TiN(111), with a full layer of O in the places of the next N, and H on one O in three versus methylated amorphous SiO2 (a model of SiOCH), with 2.8 Si-CH3 and 1.4 OH per nm², initial uptake of bis(ethylcyclopentadienyl)ruthenium with no inhibitor, p_precursor = 10 Pa by transition-state theory on optB88-vdW//r2SCAN+rVV10 (no better than guessing on published processes) (remark: r2SCAN+rVV10 missed its lab check on sticking probabilities; first steps on ideal surfaces, not a film's selectivity; one patch of a glass that a learned potential made; the limits are for a further step that takes 1 s or no time; the slab may have a lower form; this approach missed its lab check on selectivity; uptake on SiOCH may be too high; uptake on oxidised TiN is rough) -> lower limit of log10(uptake rate on oxidized TiN / uptake rate on SiOCH) at 150 °C 2.2, upper limit of the common logarithm of the ratio of the uptake rate on oxidized TiN to that on SiOCH at 150 °C 18.1